Computed values

- gaseous SiMe(OH)3, name: trihydroxy(methyl)silane: ωB97X-D3(BJ) largest O–Si–O bond angle 113 degrees
- gaseous SiI(OMe)3⁻, doublet, anion of: iodotrimethoxysilane: ωB97X-D3(BJ) (remark: the ion is at best metastable) largest O–Si–O bond angle 105 degrees
- gaseous SiCl(OH)3⁺, doublet, cation of: chlorotrihydroxysilane: ωB97X-D3(BJ) largest O–Si–O bond angle 117 degrees